DFT results

Formula; System; Method; Result
gaseous Si(NCO)4; name: tetrakis(isocyanato)silane; ωB97X-D3(BJ); "Si-N distance (center to ligand) 1.685 Å; smallest N-Si-N angle 108 degrees; largest N-Si-N angle 110 degrees"
first transition state in the aqueous cleavage of the Si-N bond of Si(NH2)(OH)2-NH2 (a cluster model of silicon nitride) by water; "3 further explicit waters, in pure water, associative path; at this point: Si-O forms"; B3LYP-D4/C-PCM; "Si-N distance (bond to the leaving group) 1.955 Å; magnitude of the imaginary frequency 125 cm-1; Si-O distance (forming bond) 2.181 Å; angle between the forming bond and the bond to the leaving group 174 degrees"
third intermediate in the aqueous cleavage of the Si-N bond of Si(NHSiH3)(NH2)2-NHSiH3 (a cluster model of silicon nitride) by acid hydrolysis with H3O⁺; "3 further explicit waters, etchant at 1 mol/L, associative path; at this point: adduct"; B3LYP-D4/C-PCM; "Si-N distance (bond to the leaving group) 1.788 Å; Si-O distance (new bond) 1.757 Å; angle between the new bond and the bond to the leaving group 89 degrees"
first intermediate in the aqueous cleavage of the Si-N bond of SiF3-NHSiH3 (a cluster model of silicon nitride) by water (helped by NH4⁺); "3 further explicit waters, etchant at 1 mol/L, associative path; at this point: adduct"; B3LYP-D4/C-PCM; "Si-N distance (bond to the leaving group) 1.723 Å; Si-O distance (new bond) 1.742 Å; angle between the new bond and the bond to the leaving group 121 degrees"
the third transition state in the aqueous cleavage of the Si-N bond of Si(OH)3-N(SiH3)2 (a cluster model of silicon nitride) by water (helped by H2SO4); "3 further explicit waters, etchant at 1 mol/L, its parts already together, associative path; at this point: Si-N breaks"; B3LYP-D4/C-PCM; "Si-N distance (bond to the leaving group) 2.354 Å; magnitude of the imaginary frequency 186 cm-1"
third transition state for Si–N bond breaking in aqueous silicon nitride etching by H2O with the aid of HF (cluster model Si(NH2)2F-NHSiH3); "3 further explicit waters, etchant at 1 mol/L, associative path; at this point: 2 H transfers"; B3LYP-D4/C-PCM; "Si-N distance (bond to the leaving group) 1.723 Å; magnitude of the imaginary frequency 778 cm-1"
second transition state for Si-N bond cleavage in the silicon nitride cluster model Si(NH2)F2-NHSiH3 by H3PO4 in water; "3 further explicit waters, etchant at 1 mol/L, associative path; at this point: Si-O forms"; B3LYP-D4/C-PCM; "Si-N distance (bond to the leaving group) 1.737 Å; magnitude of the imaginary frequency 84 cm-1; Si-O distance (forming bond) 2.758 Å; angle between the forming bond and the bond to the leaving group 175 degrees"
fourth transition state in the aqueous cleavage of the Si-N bond of Si(NH2)3-NHSi(NH2)3 (a cluster model of silicon nitride) by HF2⁻; "3 further explicit waters, etchant at 1 mol/L, associative path; at this point: Si-N breaks"; B3LYP-D4/C-PCM; "Si-N distance (bond to the leaving group) 2.438 Å; magnitude of the imaginary frequency 126 cm-1"
second transition state in the aqueous cleavage of the Si-N bond of Si(OH)3-NHSiF3 (a cluster model of silicon nitride) by F⁻; "3 further explicit waters, etchant at 1 mol/L, associative path; at this point: Si-N breaks"; B3LYP-D4/C-PCM; "Si-N distance (bond to the leaving group) 2.479 Å; magnitude of the imaginary frequency 119 cm-1"
first intermediate of aqueous Si-N bond cleavage by H2O, assisted by HF, in Si(NH2)3-NH2 (silicon nitride cluster model); "3 further explicit waters, etchant at 1 mol/L, associative path; at this point: adduct"; B3LYP-D4/C-PCM; "Si-N distance (bond to the leaving group) 1.730 Å; Si-O distance (new bond) 1.857 Å; angle between the new bond and the bond to the leaving group 89 degrees"
gas-phase reaction Si(CH3)3(N(CH3)2) + Si(NH2)4 → Si(CH3)3(NHSi(NH2)3) + HN(CH3)2; "second reactant: a molecular model of an amino group; surface modeled: silicon nitride"; ωB97X-D3(BJ); "Si-N distance (reacting bond in the first reactant) 1.74 Å; Si-N Mayer bond order (reacting bond in the first reactant) 1.07; Hirshfeld charge on the Si in the first reactant 0.41 e; H-N distance (reacting bond in the second reactant) 1.01 Å; H-N Mayer bond order (reacting bond in the second reactant) 0.95"
intermediate 1 in the scission of the Si-N bond of SiCN (cluster model Si(NH2)3-N(CH3)SiH3) by the OH⁻ anion in an aqueous medium; "3 further explicit waters, etchant at 1 mol/L, associative path; at this point: adduct"; B3LYP-D4/C-PCM; "Si-N distance (bond to the leaving group) 1.782 Å; Si-O distance (new bond) 1.869 Å; angle between the new bond and the bond to the leaving group 86 degrees"
third transition state for Si–N bond breaking in aqueous silicon nitride etching by H2O with the aid of H3PO4 (cluster model SiF3-NHSiH3); "3 further explicit waters, etchant at 1 mol/L, associative path; at this point: Si-O forms"; B3LYP-D4/C-PCM; "Si-N distance (bond to the leaving group) 1.921 Å; magnitude of the imaginary frequency 84 cm-1; Si-O distance (forming bond) 2.874 Å; angle between the forming bond and the bond to the leaving group 91 degrees"
aqueous Si(OH)2-NH in the ring Si(OH)2NH(SiH2NH); dash indicates the target bond, before onset of attack; B3LYP-D4/C-PCM; Si-N distance (bond to the leaving group) 1.721 Å
second intermediate in the aqueous cleavage of the Si-N bond of Si(NH2)2(OH)-NHSiH3 (a cluster model of silicon nitride) by H3PO4 with H3O⁺; "3 further explicit waters, etchant at 1 mol/L, its parts already together, associative path; at this point: adduct"; B3LYP-D4/C-PCM; Si-N distance (bond to the leaving group) 1.938 Å
the second intermediate in the aqueous cleavage of the Si-N bond of Si(NHSiH3)2(NH2)-NHSiH3 (a cluster model of silicon nitride) by water; "3 further explicit waters, in pure water, associative path; at this point: adduct"; B3LYP-D4/C-PCM; "Si-N distance (bond to the leaving group) 2.090 Å; Si-O distance (new bond) 1.604 Å; angle between the new bond and the bond to the leaving group 91 degrees"
third intermediate in the aqueous cleavage of the Si-N bond of Si(NH2)2F-NHSiH3 (a cluster model of silicon nitride) by H3PO4; "3 further explicit waters, etchant at 1 mol/L, associative path; at this point: adduct"; B3LYP-D4/C-PCM; Si-N distance (bond to the leaving group) 1.762 Å
second intermediate for Si-N bond breaking in wet etching of silicon nitride by aqueous OH⁻ (cluster model Si(NH2)F2-NH2); "3 further explicit waters, etchant at 1 mol/L, associative path; at this point: adduct"; B3LYP-D4/C-PCM; "Si-N distance (bond to the leaving group) 1.987 Å; Si-O distance (new bond) 1.648 Å; angle between the new bond and the bond to the leaving group 92 degrees"
first intermediate in the aqueous cleavage of the Si-N bond of Si(NH2)3-NHSiH3 (a cluster model of silicon nitride) by HF with HCl; "3 further explicit waters, etchant at 1 mol/L, its parts already together, associative path; at this point: adduct"; B3LYP-D4/C-PCM; "Si-N distance (bond to the leaving group) 1.719 Å; Si-F distance (new bond) 1.704 Å; angle between the new bond and the bond to the leaving group 92 degrees"
the first intermediate in the aqueous cleavage of the Si-N bond of Si(SiH3)2(NH2)-NHSiH3 (a cluster model of silicon-rich nitride) by acid hydrolysis with H3O⁺; "3 further explicit waters, etchant at 1 mol/L, associative path; at this point: adduct"; B3LYP-D4/C-PCM; "Si-N distance (bond to the leaving group) 1.760 Å; Si-O distance (new bond) 1.781 Å; angle between the new bond and the bond to the leaving group 91 degrees"
fifth transition state in the aqueous cleavage of the Si-N bond of SiF3-NH2 (a cluster model of silicon nitride) by OH⁻; "3 further explicit waters, etchant at 1 mol/L, associative path; at this point: Si-N breaks"; B3LYP-D4/C-PCM; "Si-N distance (bond to the leaving group) 2.900 Å; magnitude of the imaginary frequency 59 cm-1"
first TS on the Si-N cleavage pathway for OH⁻ attack on the silicon nitride model cluster SiF3-NH2 (solvent: water); "3 further explicit waters, etchant at 1 mol/L, associative path; at this point: Si-O forms"; B3LYP-D4/C-PCM; "Si-N distance (bond to the leaving group) 1.651 Å; magnitude of the imaginary frequency 72 cm-1; Si-O distance (forming bond) 3.152 Å; angle between the forming bond and the bond to the leaving group 84 degrees"
gaseous Si(NiPr2); name: (diisopropylamido)silicon; ωB97X-D3(BJ); Si-N distance 1.705 Å
fourth transition state in the aqueous cleavage of the Si-N bond of Si(NH2)2F-NHSiH3 (a cluster model of silicon nitride) by water; "4 further explicit waters, in pure water, associative path; at this point: H transfer"; B3LYP-D4/C-PCM; "Si-N distance (bond to the leaving group) 1.827 Å; magnitude of the imaginary frequency 447 cm-1"